DFT results

Crystal	Space group	Case	Functional	Theoretical band gap [eV]
orthorhombic Y2PdAuAl4 (010) surface	Amm2	8.7 Å thick film	r2SCAN+rVV10	0.00
chalcopyrite BeCN2	-	-	DFT-PBEsol	3.67
orthorhombic ordered In0.5Al0.5P0.25Sb0.75	Cmm2	-	DFT-HSE06	0.92
Pd3Au3Cu2	Immm	(100) surface, 5.9 Å film	DFT-PBEsol	0.00
rhombohedral InSbGeTe4	R3m	ultrathin sheet, 1-layer slab	HSEsol	0.71
hexagonal ordered Nb2BSn0.5Ge0.5 (11-20) surface	P-6m2	6.5 Å thick film	r2SCAN+SOC	0.00
rhombohedral Pt3Cu	R-3m	-	optPBE-vdW	0.00
tetragonal BaPd2SnSb (100) surface	P4/nmm	9.3 Å thick film	r2SCAN+SOC	0.00
hexagonal AuRhO2	P63/mmc	-	DFT-PBEsol	0.35
hexagonal NaGeSb (10-10) surface	P63mc	3.5 Å thick film	DFT-PBEsol	0.51
Fe4PtNi	-	(110)-cut slab, thickness: approx. 8 Å, indexing: ordered cell	HSEsol	0.00
ZrIr2Si	-	(001)-cut slab, roughly 10 angstroms thick, using the ordered phase's crystallographic axes, outermost iridium atoms replaced by ruthenium	DFT (LDA)	0.00